Simulation summary

BaCa2PuCl8 (P2/m)
functional: r2SCAN+rVV10 shifted to the HSE06 gap
onset of direct absorption at 10 per μm: 7.56 eV

PbSb2O6-type calcium metaantimonate, missing O atom
functional: DD-RSH-CAM
remark: further charges may be stable
transition level below conduction band (-1/-2): 0.35 eV

monoclinic Bi2Se3O10(11-1) on trigonal Te(10-10)
functional: r2SCAN+rVV10 with HSE06 band edges
remark: this method missed its lab check
conduction offset (film less substrate): 0.92 eV

CaV2O6 (C2/c), at 300 K
functional: DFT-r2SCAN
median lifetime (heat carriers along the best direction): 1.6 ps

K2RuOs3O12 (C2)
functional: DFT-HSE06
computed band gap: 0.32 eV

Ba2Pt4AuGe3 (P-4m2)
functional: DFT-r2SCAN
quadrupole coupling size (Au): 106 MHz
highest NQR line (Au): 53.0 MHz

orthorhombic Bi2GeO5(110) covered by orthorhombic PdSi(111)
functional: r2SCAN+rVV10 with HSE06 band edges
remark: this method failed a lab check: a barrier's change between two metals on one substrate
electron barrier: 0.42 eV

BaSrPtAu (P3m1), gold-197 Mössbauer spectra
functional: DFT-r2SCAN
quadrupole splitting (Au): -5.14 mm/s
field gradient Vzz (Au): -48.5 ×10²¹ V/m²
field gradient's asymmetry (Au): 0.00

GaSb0.6875P0.3125/InSb0.125P0.875 heterojunction, (001) orientation, at the in-plane lattice constant of InP
functional: HSE06 + spin-orbit coupling
electron barrier from the first layer into the second: -0.516 eV
computed first layer's gap: 0.926 eV

alpha-aluminium oxide, La-Cl pair (La_Al–Cl_O)
functional: DFT-HSE06
remark: shallow levels aren't counted
highest stable charge: 2 e

AgScP2O7 (C2)
functional: DFT-r2SCAN
rms displacement at 298 K (Ag, a): 0.175 Å
rms displacement at 298 K (Ag, b): 0.098 Å
rms displacement at 298 K (Ag, c): 0.217 Å
rms displacement at 298 K (Sc, a): 0.073 Å
rms displacement at 298 K (Sc, b): 0.072 Å
rms displacement at 298 K (Sc, c): 0.069 Å

Mo2Ni5Ir2 (P-1)
functional: DFT-r2SCAN
field gradient Vzz (Ir): -5.81 ×10²¹ V/m²
field gradient's asymmetry (Ir): 0.73

Cs2Mo3O9(SeO3) (P63)
functional: DFT-r2SCAN
rms displacement along one axis at 0 K (Cs): 0.052 Å
rms displacement along one axis at 0 K (Mo): 0.035 Å
rms displacement along one axis at 0 K (Se): 0.039 Å
rms displacement along one axis at 0 K (O): 0.062 Å

orthorhombic magnesium germanium nitride (Pna21)
functional: DFT-r2SCAN
hole polaron mass: 1.9 m_e

Ta4W3Ru (Pmmm)
functional: DFT-r2SCAN
lowest plasmon: 15.59 eV

YHfTiIr2 (I-4m2)
functional: DFT-r2SCAN
quadrupole coupling size (Ir): 337 MHz
highest NQR line (Ir): 169 MHz

MnFe (Imma)
functional: r2SCAN + spin-orbit coupling
orbital moments (spins along a, Mn): 0.007 μB
orbital moments (spins along a, Fe): 0.045 μB
orbital moments (spins along b, Mn): 0.004 μB
orbital moments (spins along b, Fe): 0.045 μB

W3Os on a-SiO2
functional: DFT-r2SCAN
remark: a learned potential made the glass
unrelaxed work of separation: 1.394 J/m²

YPd3Au4 (I4/mmm)
functional: DFT-r2SCAN
field gradient Vzz (Au): -7.81 ×10²¹ V/m²
field gradient's asymmetry (Au): 0.03
quadrupole coupling size (Au): 103 MHz
highest NQR line (Au): 51.7 MHz

MnNiAs2 (Pmn21)
functional: DFT-r2SCAN
hydrostatic bulk modulus: 71.3 GPa
universal anisotropy index: 0.94

Pt2PdAl (P4/mbm)
functional: DFT-r2SCAN
field gradient Vzz (Pt): -6.65 ×10²¹ V/m²
field gradient's asymmetry (Pt): 0.76

Cs2LaGdS4 (P-3m1)
functional: r2SCAN + spin-orbit coupling
magnetic anisotropy constant: 0.033 MJ/m³
magnetic anisotropy energy: 0.051 meV per magnetic atom

a-Hf12.5Al25O62.5, substitutional Cu impurity at the Al site, mean over sites
functional: DFT-HSE06
remark: this method failed its lab check; a learned potential made the glass
transition level above valence band (0/-1): 1.34 eV
transition level below conduction band (0/-1): 4.39 eV
transition level above valence band (-1/-2): 3.91 eV
transition level below conduction band (-1/-2): 1.83 eV

Ca2PdAu (P4/mmm)
functional: DFT-r2SCAN
field gradient Vzz (Au): 1.28 ×10²¹ V/m²
field gradient's asymmetry (Au): 0.00
quadrupole coupling size (Au): 16.9 MHz
highest NQR line (Au): 8.44 MHz

LaPtGaAl2 (I4mm)
functional: DFT-r2SCAN
field gradient Vzz (Pt): -3.68 ×10²¹ V/m²
field gradient's asymmetry (Pt): 0.00

BaBiSbO6 (P-31c), Sb-on-Bi antisite defect, in equilibrium with the phases into which the crystal would decompose
functional: r2SCAN with HSE06 band edges
formation energy with Fermi level in mid gap: 0.03 eV

La3Si3Cl2 (C2/m), electrons
functional: HSE06 + spin-orbit coupling
Seebeck coefficient at 900 K (doping 1e+18 per cm³): -19 μV/K
Seebeck coefficient at 900 K (doping 1e+19 per cm³): -19 μV/K
Seebeck coefficient at 900 K (doping 1e+20 per cm³): -19 μV/K

BaAu2Te2S6 (P-1)
functional: r2SCAN+rVV10
quadrupole coupling size (Au): 675 MHz
highest NQR line (Au): 339 MHz

hexagonal SrTa4O11(10-12) on a cubic ScN(100) substrate
functional: r2SCAN+rVV10
work of separation: 1.21 J/m²
shortest distance across: 2.03 Å
interface dipole: 0.81 eV

CsCl-type GdAg (Pm-3m)
functional: DFT-PBEsol
resistivity at 300 K (a): 20 μΩ cm
resistivity at 300 K (b): 25 μΩ cm
resistivity at 300 K (c): 25 μΩ cm

Ru4RhPt4 (I4/mmm)
functional: DFT-r2SCAN
field gradient Vzz (Pt): 2.51 ×10²¹ V/m²
field gradient's asymmetry (Pt): 0.07

Ag5Au2Te4 (C2/m), gold-197 Mössbauer spectra
functional: r2SCAN+rVV10
quadrupole splitting (Au): 2.83 mm/s
field gradient Vzz (Au): 26.6 ×10²¹ V/m²
field gradient's asymmetry (Au): 0.08